First-principles data

Within HISS, the Ni_Al^0 defect (next to 6 Al, 4 Co, 2 Ni and 2 Ru) in Ru2Co3NiAl6 (space group Pmmm) (simulation box of 24 atoms) is found to have a N(E) within ~0.4 eV of E_F of 0.237 states/eV per atom, a spin polarization P close to the Fermi level of -8.41 %, a net spin magnetization integrated over the cell of 7.777 μB and a largest local spin magnetic moment μ_spin of 1.567 μB.

Within MS0, an isolated sheet of HfTaS2Se2 (space group C2/m) (2 ML) is found to have a theoretical energy band gap of 0.00 eV.

the Cs2CrF6(110) surface (space group Fm-3m) (6.3 Å thin film) was studied in r2SCAN+rVV10, where its CBM depth below vacuum equals 5.62 eV.

Within MACE-MPA-0 (machine-learned potential), MgNi2Cu3 (space group R-3m) is found to have a cell volume per atom of 12.3 A^3/atom.

The Va_O^0 defect (site 3 of 3) in ferrous pyrophosphate (space group C2/m) (33-site supercell, all Δμ = 0 relative to the elemental phases) was studied in mBEEF (remark: doubtful: it includes the strain energy of another functional's geometry), where its formation energy equals 3.74 eV.

the MoAl(100) surface (space group P4/nmm) (6.4 Å thin film) was studied in vdW-DF-cx, where its workfunction equals 4.17 eV.

Within MS-B86bl, an isolated sheet of TlAu3O6 (space group C2/m) (2 ML) is found to have a CBM depth below vacuum of 4.70 eV.

Within DFT (PBEsol), the Na_Fe defect in naquite (iron monosilicide) (1-in-16 replacement) (remark: doubtful) is found to have a ΔE_sub of 4.08 eV.

Within hybrid DFT (HSE06), the Cd5S2Se3(100) surface (space group I-4m2) (4.2 Å thin film) is found to have a theoretical minimum direct band gap of 2.759 eV.

Within hybrid DFT (HSE06), In4BiSb3O8 (space group R-3m) is found to have a theoretical energy band gap of 0.00 eV.

Within r2SCAN+rVV10, an isolated sheet of W3MoS7Se (space group Pm) (1L nanosheet) (remark: doubtful) is found to have an IP of 5.81 eV.

Within DFT (PBEsol), the Cs2ScAgF6(110) surface (space group Fm-3m) (9.5 Å thin film) is found to have a CBM depth below vacuum of 3.34 eV.